Crystal; Space group; System; Method; Result
TiSi3O8; P-4m2; uniaxial [001] strain of +2%, laterally clamped; GGA-PBEsol; conduction-band effective mass 3.29 mₑ
BaSrHfZrO6; F-43m; -2% biaxial strain in the (001) plane; r²SCAN; "density 7.034 g/cm^3; mean nearest-neighbour distance 2.212 angstrom; shortest center-to-vertex distance in the Sr coordination polyhedron 2.881 angstrom; longest Sr bond length in the first coordination shell 2.926 angstrom; strain perpendicular to the (001) plane 1.035 %"
intermetallic CoCu2Al; R-3m; -; GGA-PBE; mean atomic volume 13 Å³/atom
LaLuH6; R-3m; -; GGA-PBE; E_f -0.5 eV per atom
In2Al4N3Sb3; P3m1; at the lattice parameters of Ga2Al4N3Sb3; r²SCAN; calculated band-gap energy 0.0 eV
HgSnNAs; P3m1; -; B3LYP; calculated band-gap energy 0.0 eV
In2Ga3As3Sb2; R3m; -; PET-OMat-S (machine-learned potential); mean atomic volume 29 Å³/atom
Sn3SSe2; P-3m1; -; GGA-PBE; "density 5.623 g/cm^3; mean nearest-neighbour distance 2.983 angstrom; a-axis lattice constant 4.237 angstrom; c-axis length 10.37 angstrom; average of the 6 shortest interatomic distances from the Sn site 2.996 angstrom"
MgTiGeO5; Amm2; +4.5% (100) biaxial strain, out-of-plane dimension fixed; HSEsol; calculated band-gap energy 3.9 eV
SnSiO4; P21; at 6 GPa; mBJ; calculated band-gap energy 3.8 eV
K2SrH2Br2; P4/mmm; -; rSCAN; calculated minimum direct energy gap 3.359 eV
rhombohedral Sb; R-3m; -1% biaxial strain in the (0001) plane; PET-OMAD-S (machine-learned potential); lowest optical phonon frequency at Γ (imaginary shown as negative) 97.56 cm⁻¹